Formula & Symmetry & Functional & V/N [Å^3/atom] \\
\hline
CaO₂Sr & P4/mmm, no. 123 & rigid-ion Morse (force field) & 15 \\